| Formula | System | Method | Remark | E_B(W 4f7/2) (E_F = 0, calibrated to one experimental line) [eV] | W 4f7/2 chemical shift referenced to the substrate's own W 4f7/2 line [eV] | W 4f7/2 BE shift from the substrate line (initial-state part only) [eV] | Final-state component of the W 4f7/2 CLS (referenced to the substrate line) [eV] |
|---|---|---|---|---|---|---|---|
| bare W(110) | surface W atom (bonded to 10 W, and to O of the adsorbate; level with the adsorbate-free surface's top heavy atom; one of 2 alike) beside reacted SOCl2 (split into S (on W), O (on W) and 2 × Cl (on W)), coverage 0.88 per nm² | r²SCAN ΔSCF on r²SCAN+rVV10 geometries | its lab check passed, but had no case like this; other products may be lower | 31.33 | -0.06 | 0.07 | -0.13 |